First-principles data

Q: What does r2SCAN+rVV10 give for Co₂MnSi(110) (Fm3̄m) grown on KZnF₃(110) (Pm3̄m) (remark: this method failed a lab check: work of separation)?
A: The work of interfacial separation is 0.815 J m⁻².